Crystal & Space group & Method & Remark & Result \\
\hline
orthorhombic C5H8ClNO3 & #19 & r²SCAN+rVV10 & - & c-axis hole effective mass 4.2 mₑ; hole effective mass along the b axis 5.9 mₑ; hole effective mass along the a axis 5.9 mₑ \\
monoclinic K2InP2S7 & #12 & HSE06 & - & theoretical minimum direct energy gap 3.00 eV; bandgap calculated with spin–orbit coupling (SOC) 3.00 eV \\
hexagonal MgZr2Cu6 & #191 & r2SCAN & metallic, and in good metals electrons carry most of the heat & B/G ratio 2.98; longitudinal wave velocity 4.69 km/s; transverse sound velocity 2.26 km/s; average sound velocity 2.54 km/s; Debye temperature 307 K; lower limit of lattice thermal conductivity 0.85 W m⁻¹ K⁻¹ \\
monoclinic PbAl2I2Br6 & #12 & r²SCAN+rVV10 & - & theoretical energy gap 3.36 eV \\
orthorhombic VNi6Ir & #38 & r2SCAN & - & heat of formation -0.13 eV/atom \\
monoclinic RbCuWS4 & #11 & HSE06 & - & theoretical energy gap 2.25 eV \\
triclinic LaFeO2(O2) & #2 & r²SCAN+U & - & mean Bader effective charge QB of La 2.21 e; mean Bader effective charge QB of Fe 1.65 e; mean Bader effective charge QB of O -0.97 e \\
tetragonal USF & #129 & r2SCAN & - & μ_U 2.52 μB; μ_S -0.03 μB \\
Hf5ZrN4 & C2/m & r2SCAN & - & imaginary part of the interband dielectric function at 0.5 eV 48; imaginary part of the interband dielectric function at 0.75 eV 37; imaginary part of the interband dielectric function at 1 eV 28; imaginary part of the interband dielectric function at 1.25 eV 25; imaginary part of the interband dielectric function at 1.5 eV 22; imaginary part of the interband dielectric function at 2 eV 21 \\
CsKNaCl3 & P21/m & r²SCAN+rVV10 & - & electron effective mass m* 0.45 mₑ \\
AgZn14Ga & Amm2 & r2SCAN & - & minimum Zn–Zn interatomic distance 2.61 Å; NN Ag–Ga separation 2.62 Å; NN Zn–Ga separation 2.62 Å \\
MnSn(BO3)2 & R-3 & r²SCAN+U & - & max. atomic-sphere spin moment ms 4.33 μB \\
TlPbBr2Cl & Cmcm & r²SCAN+rVV10 & - & Br NQCC (absolute value) 85.0 MHz; highest ν_NQR(Br) 42.6 MHz; chlorine electric field gradient (Vzz) 5.19 ×10²¹ V/m²; electric field gradient asymmetry η at the chlorine nucleus 0.63; Cl NQCC (absolute value) 10.3 MHz; highest ν_NQR(Cl) 5.46 MHz \\
monoclinic Ag3Au3Sn2 & #12 & r2SCAN & - & theoretical energy gap 0.00 eV \\
monoclinic NaNiRuF6 & #12 & r²SCAN+U shifted to the HSE06 gap & - & theoretical absorption onset relative to the band gap 0.44 eV; photon energy hν at the 10 per micron onset of direct absorption 4.58 eV; α_direct at λ = 589 nm 0.00 per μm; η_max of an ideal 0.5 μm thick solar cell (direct transitions only) 2.7 % \\
monoclinic Sc3Pt2Si4 & #12 & r2SCAN & - & imaginary part of the interband dielectric function at 3 eV 13; imaginary part of the interband dielectric function at 5 eV 10 \\
tetragonal Ag2ScGaSe4 & #82 & r²SCAN+rVV10 & - & me* (∥ ab) 1.1 mₑ; electron m* (∥ c) 0.62 mₑ \\
monoclinic niobium(V) oxynitride (NbON) & #12 & r2SCAN & - & elastic tensor component C46 -5.8 GPa \\
monoclinic RbMn(CN)3 & #14 & r2SCAN & - & electron effective mass me* at 13° from the (001) normal 1.9 mₑ; electron mass parallel to the b-axis 2.3 mₑ; electron mass 13° off the a-axis 2.9 mₑ \\
orthorhombic Co4NiPt & #47 & r2SCAN & - & ħω_p (intraband, unscreened) 6.33 eV; smallest eigenvalue of the unscreened plasma frequency tensor 6.04 eV; Q_LSP (−ε′/ε″) at 633 nm 0.51; total solar absorptance of an opaque surface 28 %; daylight transmittance of a 10 nm film 19 %; spectral extent of optical hyperbolicity 0.00 eV \\
monoclinic La4ReBr5 & #12 & r²SCAN+rVV10 & - & spectral extent of optical hyperbolicity 0.45 eV; average interband ε₂ between 800 and 2500 nm 1.9 \\
orthorhombic GaTa2V2Se8 & #44 & r2SCAN & - & μ_Ta 0.23 μB \\
monoclinic LiV2(PO4)(P2O7) & #5 & r²SCAN+U & - & formation energy relative to the convex hull 41 meV/atom; crystal density 3.19 g/cm3 \\
orthorhombic strontium tantalum oxynitride (SrTaO2N) & #46 & r2SCAN & - & slope of Eg versus pressure 9.0 meV/GPa; theoretical dE_g/d ln V -1.72 eV; theoretical V(∂Eg^dir/∂V) -2.15 eV; inverse volume compressibility 191 GPa \\